## Mn5Au (P-62m)
SevenNet-l3i5 (machine-learned potential) results
Hill shear modulus: 27.67 GPa
Hill-averaged Young's modulus: 63.26 GPa
C11: 62.02 GPa
C12: 20.06 GPa
C13: 1.30 GPa
C33: 97.66 GPa

## Cd₅Be₃S₇Te (Cm, No. 8), -1% uniaxial strain along [010]
r²SCAN results
harmonic mean of the directional hole effective masses: 0.566 m0
energy relative to the unstrained structure: 0.531 meV/atom
uniaxial stress (+ tensile, − compressive): -0.695 GPa